DFT results

ytterbium iron sulfide (Yb2FeS4) in I4_1/amd, tetragonal, Cu substituting for Fe, 1 of 4 replaced by PBEsol (remark: doubtful: the run may have ended in a false, metastable or unconverged electronic or spin state) → doped-site bond distance d_avg, averaged over the 4 nearest neighbours 2.304 Å, lattice volume change on a per-atom basis -0.541 %
magnesium manganese oxide (MgMn5O8) in I-4m2, tetragonal, Re substituting for Mn (site 1 of 2), 1 of 10 replaced by r2SCAN (remark: not the ground state; doubtful: two programs disagree under PBEsol) → doped-site bond distance d_avg, averaged over the 4 nearest neighbours 1.889 Å
α-plumbous oxide, Mn substituting for Pb, 1 of 16 replaced by r2SCAN+rVV10 (remark: doubtful: the run may have ended in a false, metastable or unconverged electronic or spin state) → doped-site bond distance d_avg, averaged over the 4 nearest neighbours 1.905 Å
beta-cristobalite silicon(IV) oxide in I-42d, tetragonal, Bi substituting for Si, dopant: Bi, 25% by HSE06 → doped-site bond distance d_avg, averaged over the 4 nearest neighbours 2.097 Å, lattice volume change on a per-atom basis 9.110 %